Relaxed structures from a DFT study of SiMe3(NHSiMe3) adsorbed on Si0.5Ge0.5(100)-(2×1), with one Cl on each dimer atom

They can include metastable forms and reference structures, such as a clean host or a free molecule. Learned potentials proposed many of the starting structures, and made any amorphous part.

A slab (C6Cl8Ge28H35NSi30), relaxed in r2SCAN+rVV10 with the first 32 atoms held:
108
Lattice="11.0667 0 0 0 11.0667 0 0 0 35" pbc="T T F"
H 3.596 0.844 5.008
H 9.13 0.837 5.006
H 4.705 1.918 5.013
H 10.255 1.961 5.027
H 0.814 3.579 5.035
H 6.37 3.603 5.013
H 1.926 4.693 5.019
H 7.489 4.716 5.039
H 9.122 6.337 5.039
H 3.593 6.367 5
H 4.722 7.495 5.027
H 10.248 7.492 5.04
H 0.82 9.111 5.042
H 6.348 9.117 5.04
H 1.931 10.231 5.012
H 7.464 10.232 5.009
Ge 2.767 0 5.954
Ge 8.3 0 5.954
Si 0 2.767 5.954
Ge 5.533 2.767 5.954
Ge 2.767 5.533 5.954
Si 8.3 5.533 5.954
Si 0 8.3 5.954
Si 5.533 8.3 5.954
Si 1.383 1.383 7.337
Ge 6.917 1.383 7.337
Si 4.15 4.15 7.337
Ge 9.683 4.15 7.337
Si 1.383 6.917 7.337
Si 6.917 6.917 7.337
Ge 4.15 9.683 7.337
Ge 9.683 9.683 7.337
Si 2.725 2.804 8.668
Si 0.047 5.514 8.696
Ge 5.537 5.533 8.718
Ge 2.753 8.28 8.734
Si 8.258 8.302 8.682
Si 5.546 11.048 8.709
Ge 0 0.044 8.757
Ge 8.33 2.744 8.779
Ge 4.114 1.383 9.987
Ge 9.66 6.897 9.985
Si 1.365 4.126 10.119
Si 6.938 4.163 10.063
Si 1.4 9.701 10.057
Si 9.712 1.401 10.216
Ge 4.163 6.924 10.208
Ge 6.904 9.666 10.156
Ge 5.538 2.773 11.37
Si 8.283 5.541 11.375
Ge 11.053 8.321 11.363
Si 2.769 11.055 11.372
Si 0.032 2.767 11.564
Ge 2.727 5.492 11.586
Si 5.536 8.31 11.629
Ge 8.334 11.062 11.615
Si 1.431 1.293 12.817
Si 6.969 6.849 12.842
Si 4.101 9.771 12.848
Ge 6.829 1.413 12.934
Ge 4.216 4.1 12.929
Ge 9.656 4.229 12.866
Ge 1.293 6.963 12.915
Si 9.773 9.629 12.892
Si 5.006 0.449 14.137
Ge 3.259 2.187 14.104
Ge 7.757 3.33 14.129
Si 6.036 5.098 14.114
Ge 8.814 7.78 14.084
Ge 2.247 8.876 14.09
Si 0.481 10.607 14.077
Si 10.55 6.038 14.152
Cl 11.047 0.067 15.993
Cl 5.58 5.626 16.039
Cl 2.659 2.721 16.111
Cl 11.016 5.56 16.086
Cl 8.262 8.325 16.106
Cl 2.765 8.376 16.128
Cl 5.475 11.001 16.059
Cl 8.26 2.873 16.186
H 5.384 2.933 17.625
H 5.753 8.162 17.666
H 3.219 5.29 17.881
C 5.203 2.742 18.685
H 4.313 8.062 18.677
C 5.389 8.255 18.692
H 4.416 1.987 18.753
H 6.809 5.044 18.848
C 3.14 5.033 18.94
H 8.535 7.177 18.873
H 5.531 9.295 19.003
H 6.115 2.308 19.106
H 2.306 4.334 19.055
N 6.045 5.418 19.395
H 2.874 5.944 19.483
Si 4.734 4.301 19.603
C 8.095 7.426 19.843
Si 6.26 7.075 19.857
H 8.302 8.482 20.033
H 8.615 6.84 20.604
C 4.46 3.881 21.405
H 3.673 3.129 21.509
H 4.461 7.178 21.575
C 5.541 7.348 21.561
H 5.37 3.476 21.856
H 5.707 8.38 21.882
H 4.161 4.752 21.99
H 5.992 6.686 22.303

A slab (C6Cl8Ge28H35NSi30), relaxed in r2SCAN+rVV10 with the first 32 atoms held:
108
Lattice="11.0667 0 0 0 11.0667 0 0 0 35" pbc="T T F"
H 3.596 0.844 5.008
H 9.13 0.837 5.006
H 4.705 1.918 5.013
H 10.255 1.961 5.027
H 0.814 3.579 5.035
H 6.37 3.603 5.013
H 1.926 4.693 5.019
H 7.489 4.716 5.039
H 9.122 6.337 5.039
H 3.593 6.367 5
H 4.722 7.495 5.027
H 10.248 7.492 5.04
H 0.82 9.111 5.042
H 6.348 9.117 5.04
H 1.931 10.231 5.012
H 7.464 10.232 5.009
Ge 2.767 0 5.954
Ge 8.3 0 5.954
Si 0 2.767 5.954
Ge 5.533 2.767 5.954
Ge 2.767 5.533 5.954
Si 8.3 5.533 5.954
Si 0 8.3 5.954
Si 5.533 8.3 5.954
Si 1.383 1.383 7.337
Ge 6.917 1.383 7.337
Si 4.15 4.15 7.337
Ge 9.683 4.15 7.337
Si 1.383 6.917 7.337
Si 6.917 6.917 7.337
Ge 4.15 9.683 7.337
Ge 9.683 9.683 7.337
Si 2.726 2.803 8.668
Si 0.047 5.513 8.698
Ge 5.537 5.532 8.716
Ge 2.753 8.28 8.734
Si 8.258 8.301 8.682
Si 5.546 11.048 8.71
Ge 0.001 0.044 8.756
Ge 8.331 2.743 8.779
Ge 4.114 1.382 9.989
Ge 9.66 6.898 9.987
Si 1.367 4.125 10.121
Si 6.936 4.163 10.061
Si 1.401 9.702 10.056
Si 9.715 1.401 10.214
Ge 4.163 6.921 10.207
Ge 6.904 9.664 10.157
Ge 5.537 2.775 11.37
Si 8.28 5.54 11.373
Ge 11.056 8.324 11.362
Si 2.768 11.053 11.376
Si 0.035 2.765 11.564
Ge 2.731 5.49 11.591
Si 5.536 8.305 11.63
Ge 8.338 11.062 11.61
Si 1.433 1.294 12.823
Si 6.966 6.843 12.846
Ge 6.835 1.414 12.925
Ge 4.222 4.1 12.938
Ge 9.654 4.227 12.858
Ge 1.294 6.965 12.912
Si 9.775 9.632 12.891
Si 4.102 9.764 12.85
Si 5.016 0.444 14.126
Ge 3.27 2.178 14.106
Ge 7.767 3.321 14.131
Si 6.044 5.091 14.131
Si 10.546 6.04 14.138
Ge 8.811 7.784 14.075
Ge 2.244 8.876 14.096
Si 0.48 10.608 14.084
Cl 11.054 0.066 16.003
Cl 5.493 11.001 16.049
Cl 2.705 2.67 16.134
Cl 5.57 5.614 16.05
Cl 10.996 5.577 16.077
Cl 8.259 8.339 16.095
Cl 2.742 8.373 16.144
Cl 8.301 2.831 16.167
H 2.67 5.437 17.486
H 8.509 5.897 17.797
H 0.303 3.327 18.016
C 2.923 5.318 18.542
H 3.674 4.528 18.613
H 8.701 4.477 18.821
C 8.493 5.55 18.832
H 0.661 6.981 18.795
H 9.597 8.689 18.803
H 3.39 6.247 18.881
C 0.638 3.3 19.056
H 1.34 2.469 19.162
H 7.476 5.686 19.212
N 0.301 6.226 19.365
Si 1.42 4.921 19.582
H 10.833 3.069 19.676
C 9.39 8.303 19.805
Si 9.733 6.468 19.894
H 8.345 8.525 20.03
H 10.012 8.857 20.511
C 1.954 4.745 21.367
H 2.699 3.951 21.471
C 9.545 5.837 21.644
H 9.718 4.759 21.703
H 2.4 5.672 21.736
H 1.116 4.497 22.021
H 8.531 6.019 22.009
H 10.243 6.324 22.328

A slab (C6Cl8Ge28H35NSi30), relaxed in r2SCAN+rVV10 with the first 32 atoms held:
108
Lattice="11.0667 0 0 0 11.0667 0 0 0 35" pbc="T T F"
H 3.596 0.844 5.008
H 9.13 0.837 5.006
H 4.705 1.918 5.013
H 10.255 1.961 5.027
H 0.814 3.579 5.035
H 6.37 3.603 5.013
H 1.926 4.693 5.019
H 7.489 4.716 5.039
H 9.122 6.337 5.039
H 3.593 6.367 5
H 4.722 7.495 5.027
H 10.248 7.492 5.04
H 0.82 9.111 5.042
H 6.348 9.117 5.04
H 1.931 10.231 5.012
H 7.464 10.232 5.009
Ge 2.767 0 5.954
Ge 8.3 0 5.954
Si 0 2.767 5.954
Ge 5.533 2.767 5.954
Ge 2.767 5.533 5.954
Si 8.3 5.533 5.954
Si 0 8.3 5.954
Si 5.533 8.3 5.954
Si 1.383 1.383 7.337
Ge 6.917 1.383 7.337
Si 4.15 4.15 7.337
Ge 9.683 4.15 7.337
Si 1.383 6.917 7.337
Si 6.917 6.917 7.337
Ge 4.15 9.683 7.337
Ge 9.683 9.683 7.337
Si 2.724 2.805 8.668
Si 0.046 5.514 8.697
Ge 5.537 5.533 8.717
Ge 2.753 8.28 8.735
Si 8.259 8.301 8.683
Si 5.546 11.048 8.709
Ge 0.002 0.043 8.757
Ge 8.331 2.743 8.779
Ge 4.114 1.382 9.986
Ge 9.661 6.898 9.989
Si 1.365 4.127 10.121
Si 6.937 4.163 10.061
Si 1.402 9.702 10.059
Si 9.715 1.401 10.215
Ge 4.162 6.922 10.209
Ge 6.904 9.666 10.156
Ge 5.537 2.773 11.366
Si 8.28 5.54 11.375
Ge 11.059 8.321 11.367
Si 2.769 11.056 11.376
Si 0.033 2.767 11.567
Ge 2.728 5.492 11.591
Si 5.535 8.308 11.629
Ge 8.336 11.064 11.612
Si 1.435 1.297 12.824
Si 6.967 6.847 12.844
Si 4.102 9.768 12.849
Ge 6.832 1.418 12.927
Ge 4.218 4.096 12.931
Ge 9.651 4.227 12.866
Ge 1.297 6.964 12.925
Si 9.774 9.631 12.889
Si 5.018 0.442 14.129
Ge 3.272 2.18 14.115
Ge 7.755 3.328 14.137
Si 6.032 5.099 14.121
Si 10.544 6.038 14.145
Ge 8.813 7.783 14.077
Ge 2.247 8.882 14.102
Si 0.479 10.61 14.077
Cl 11.045 0.081 15.99
Cl 5.532 5.652 16.027
Cl 5.515 10.988 16.043
Cl 2.72 2.687 16.144
Cl 10.981 5.555 16.087
Cl 8.3 8.316 16.112
Cl 8.254 2.841 16.181
Cl 2.751 8.415 16.154
H 8.485 10.926 17.614
H 8.082 5.722 17.796
H 5.959 8.136 17.939
C 8.177 0.01 18.651
H 0.232 9.878 18.734
H 7.096 10.92 18.698
H 9.497 7.853 18.841
H 8.368 1.057 18.907
H 7.054 4.853 18.931
C 7.87 5.576 18.857
C 5.866 7.919 19.006
H 5.019 7.241 19.14
H 8.754 5.121 19.314
N 8.79 8.251 19.446
H 5.612 8.856 19.511
Si 7.445 7.187 19.705
C 10.911 10.211 19.701
H 0.092 0.203 19.804
Si 9.069 9.919 19.824
H 0.383 9.663 20.478
C 7.17 6.87 21.528
C 8.446 10.282 21.548
H 7.362 10.163 21.618
H 6.358 6.154 21.676
H 8.674 0.249 21.824
H 8.069 6.459 21.993
H 6.906 7.781 22.067
H 8.903 9.625 22.291

A slab (C6Cl8Ge28H35NSi30), relaxed in r2SCAN+rVV10 with the first 32 atoms held:
108
Lattice="11.0667 0 0 0 11.0667 0 0 0 35" pbc="T T F"
H 3.596 0.844 5.008
H 9.13 0.837 5.006
H 4.705 1.918 5.013
H 10.255 1.961 5.027
H 0.814 3.579 5.035
H 6.37 3.603 5.013
H 1.926 4.693 5.019
H 7.489 4.716 5.039
H 9.122 6.337 5.039
H 3.593 6.367 5
H 4.722 7.495 5.027
H 10.248 7.492 5.04
H 0.82 9.111 5.042
H 6.348 9.117 5.04
H 1.931 10.231 5.012
H 7.464 10.232 5.009
Ge 2.767 0 5.954
Ge 8.3 0 5.954
Si 0 2.767 5.954
Ge 5.533 2.767 5.954
Ge 2.767 5.533 5.954
Si 8.3 5.533 5.954
Si 0 8.3 5.954
Si 5.533 8.3 5.954
Si 1.383 1.383 7.337
Ge 6.917 1.383 7.337
Si 4.15 4.15 7.337
Ge 9.683 4.15 7.337
Si 1.383 6.917 7.337
Si 6.917 6.917 7.337
Ge 4.15 9.683 7.337
Ge 9.683 9.683 7.337
Si 2.725 2.804 8.668
Si 0.046 5.514 8.697
Ge 5.537 5.532 8.718
Ge 2.753 8.28 8.735
Si 8.258 8.301 8.682
Si 5.546 11.048 8.709
Ge 0.001 0.044 8.757
Ge 8.331 2.743 8.779
Ge 4.115 1.383 9.986
Ge 9.659 6.896 9.988
Si 1.365 4.126 10.12
Si 6.937 4.162 10.062
Si 1.401 9.702 10.059
Si 9.714 1.401 10.215
Ge 4.162 6.922 10.208
Ge 6.903 9.664 10.156
Ge 5.538 2.773 11.369
Si 8.28 5.539 11.375
Ge 11.055 8.321 11.364
Si 2.77 11.057 11.374
Si 0.033 2.768 11.565
Ge 2.727 5.491 11.591
Si 5.535 8.306 11.629
Ge 8.336 11.061 11.611
Si 1.434 1.297 12.82
Si 6.967 6.845 12.844
Si 4.101 9.767 12.847
Ge 6.834 1.413 12.929
Ge 4.217 4.097 12.933
Ge 9.653 4.229 12.865
Ge 1.292 6.963 12.92
Si 9.771 9.628 12.889
Si 5.013 0.445 14.128
Ge 3.268 2.181 14.113
Ge 7.762 3.323 14.135
Si 6.038 5.091 14.121
Si 10.542 6.041 14.149
Ge 8.807 7.785 14.082
Ge 2.244 8.88 14.092
Si 0.478 10.609 14.071
Cl 11.057 0.081 15.988
Cl 5.562 5.619 16.041
Cl 2.717 2.686 16.144
Cl 10.995 5.55 16.081
Cl 8.256 8.341 16.1
Cl 2.75 8.405 16.138
Cl 5.49 10.995 16.052
Cl 8.266 2.852 16.186
H 5.584 8.204 17.525
H 10.771 8.633 17.688
H 7.953 6.152 18.205
H 9.708 0.455 18.584
C 5.33 8.156 18.586
H 4.585 7.365 18.714
C 10.795 8.334 18.738
H 10.538 7.273 18.782
H 7.57 9.902 18.806
H 4.848 9.1 18.856
H 0.758 8.442 19.092
C 7.621 6.195 19.245
N 7.962 9.127 19.324
H 6.916 5.376 19.41
C 10 0.104 19.578
Si 6.837 7.846 19.648
H 0 0.308 19.697
Si 9.621 9.351 19.782
H 8.491 6.004 19.88
H 9.459 0.706 20.312
C 6.305 7.817 21.443
H 5.562 7.034 21.616
C 9.859 8.822 21.561
H 9.651 7.756 21.693
H 5.86 8.771 21.735
H 10.892 8.988 21.876
H 7.146 7.626 22.113
H 9.205 9.375 22.238
